When a free-standing (100) film of 5 cation layers cut from non-polar orthorhombic (Pbcn) ZrO2 (indexed on a 5.0 × 5.6 × 5.2 Å cell, bare) is calculated with r2SCAN+rVV10 (remark: not checked against measurements; the Pbcn crystal isn't quite a minimum; it may have no barrier to the lower form; only metastable), the layer-averaged cation Bader charge (cation layer 1 from the surface, mean of top and bottom) is 2.57 e, the layer-averaged cation Bader charge (cation layer 2 from the surface, mean of top and bottom) is 2.67 e and the layer-averaged cation Bader charge (cation layer 3 from the surface, mean of top and bottom) is 2.69 e.
When an unsupported (011) nanosheet comprising 6 cationic layers of orthorhombic Pca21-HfO2 (polar axis along c, 1×2 supercell, 1 O²⁻ transferred from the negative to the positive surface per 74 Å²) is calculated with r2SCAN+rVV10 (remark: not checked against measurements), the average Bader charge per cation in cation layer 1 from the P+ surface is 2.58 e, the average Bader charge per cation in cation layer 2 from the P+ surface is 2.65 e, the average Bader charge per cation in cation layer 3 from the P+ surface is 2.66 e, the average Bader charge per cation in cation layer 4 from the P+ surface is 2.66 e, the average Bader charge per cation in cation layer 5 from the P+ surface is 2.65 e and the average Bader charge per cation in cation layer 6 from the P+ surface is 2.59 e.
We ran r2SCAN+rVV10 on a free-standing (10-10) film of 4 cation layers cut from hexagonal (P-3m1) La2O3 (clean slab, indexed to a 3.9 × 3.9 × 6.1 Å bulk cell) (remark: not checked against measurements; it may have no barrier to the lower form; only metastable) and found that its average Bader charge on the cations of cation plane 1, counting from the surface of higher vacuum energy is 2.05 e, its average Bader charge on the cations of cation plane 2, counting from the surface of higher vacuum energy is 2.08 e, its average Bader charge on the cations of cation plane 3, counting from the surface of higher vacuum energy is 2.08 e and its average Bader charge on the cations of cation plane 4, counting from the surface of higher vacuum energy is 2.05 e.
When an M-phase (P21/c) Hf0.5Zr0.5O2 (011) film with 7 layers of metal ions and vacuum on both sides (layered order with Hf and Zr each on every other plane, no surface passivation) is calculated with r2SCAN+rVV10 (remark: not checked against measurements), the average Bader charge on the cations of cation plane 1, counting from the surface of higher vacuum energy is 2.57 e, the average Bader charge on the cations of cation plane 2, counting from the surface of higher vacuum energy is 2.65 e, the average Bader charge on the cations of cation plane 3, counting from the surface of higher vacuum energy is 2.66 e, the average Bader charge on the cations of cation plane 4, counting from the surface of higher vacuum energy is 2.66 e, the average Bader charge on the cations of cation plane 5, counting from the surface of higher vacuum energy is 2.66 e and the average Bader charge on the cations of cation plane 6, counting from the surface of higher vacuum energy is 2.65 e.
When an unsupported (101) slab of rutile SnO2 (space group P42/mnm) containing 7 cation layers (uncovered surfaces) is calculated with r2SCAN+rVV10 (remark: not checked against measurements), the layer-averaged cation Bader charge (cation layer 1 from the surface, mean of top and bottom) is 2.47 e, the layer-averaged cation Bader charge (cation layer 2 from the surface, mean of top and bottom) is 2.60 e, the layer-averaged cation Bader charge (cation layer 3 from the surface, mean of top and bottom) is 2.60 e and the layer-averaged cation Bader charge (cation layer 4 from the surface, mean of top and bottom) is 2.60 e.
We ran r2SCAN+rVV10 on a freestanding corundum-type Al2O3 (α phase, R-3c) nanosheet with (11-20) faces and a thickness of 3 cation layers (clean slab, indexed to a 4.8 × 4.8 × 13.0 Å bulk cell) (remark: not checked against measurements; it may have no barrier to the lower form; only metastable) and found that its layer-averaged cation Bader charge (cation layer 1 from the surface, mean of top and bottom) is 2.50 e and its layer-averaged cation Bader charge (cation layer 2 from the surface, mean of top and bottom) is 2.52 e.
We ran r2SCAN+rVV10 on a suspended 6-cation-layer-thick TiO2 membrane cut parallel to the (001) plane of anatase (I41/amd) (uncapped, biaxial strain: +2%) (remark: not checked against measurements) and found that its layer-averaged cation Bader charge (cation layer 1 from the surface, mean of top and bottom) is 2.26 e, its layer-averaged cation Bader charge (cation layer 2 from the surface, mean of top and bottom) is 2.36 e and its layer-averaged cation Bader charge (cation layer 3 from the surface, mean of top and bottom) is 2.36 e.
When a free-standing (0001) film of 7 cation layers cut from wurtzite (P63mc) AlN (2×2 cell, with 3 × (OH⁻ added on the positive face and H⁺ added on the negative face) per 33 Å² cell) is calculated with r2SCAN+rVV10 (remark: not checked against measurements), the average Bader charge per cation in cation layer 1 from the P+ surface is 2.44 e, the average Bader charge per cation in cation layer 2 from the P+ surface is 2.42 e, the average Bader charge per cation in cation layer 3 from the P+ surface is 2.41 e, the average Bader charge per cation in cation layer 4 from the P+ surface is 2.41 e, the average Bader charge per cation in cation layer 5 from the P+ surface is 2.41 e and the average Bader charge per cation in cation layer 6 from the P+ surface is 2.41 e.
We ran r2SCAN+rVV10 on a free-standing (11-20) film of 10 cation layers cut from wurtzite (P63mc) GaN (with 1 HCl taken up on each face per 29 Å² cell) (remark: not checked against measurements) and found that its layer-averaged cation Bader charge (cation layer 1 from the surface, mean of top and bottom) is 1.59 e, its layer-averaged cation Bader charge (cation layer 2 from the surface, mean of top and bottom) is 1.63 e, its layer-averaged cation Bader charge (cation layer 3 from the surface, mean of top and bottom) is 1.62 e, its layer-averaged cation Bader charge (cation layer 4 from the surface, mean of top and bottom) is 1.62 e and its layer-averaged cation Bader charge (cation layer 5 from the surface, mean of top and bottom) is 1.62 e.
We ran r2SCAN+rVV10 on a freestanding corundum-type Ga2O3 (α phase, R-3c) nanosheet with (01-12) faces and a thickness of 8 cation layers (HF adsorbed on both surfaces at 1 per 27 Å² each, indexed to lattice parameters 5.0, 5.0 and 13.4 Å) (remark: not checked against measurements) and found that its layer-averaged cation Bader charge (cation layer 1 from the surface, mean of top and bottom) is 1.98 e, its layer-averaged cation Bader charge (cation layer 2 from the surface, mean of top and bottom) is 1.96 e, its layer-averaged cation Bader charge (cation layer 3 from the surface, mean of top and bottom) is 1.98 e and its layer-averaged cation Bader charge (cation layer 4 from the surface, mean of top and bottom) is 1.98 e.
We ran r2SCAN+rVV10 on a free-standing (100) film of 3 cation layers cut from body-centred tetragonal (P42/mnm) ZnO (clean slab, indexed to a 5.5 × 5.5 × 3.3 Å bulk cell) (remark: not checked against measurements) and found that its layer-averaged cation Bader charge (cation layer 1 from the surface, mean of top and bottom) is 1.25 e and its layer-averaged cation Bader charge (cation layer 2 from the surface, mean of top and bottom) is 1.26 e.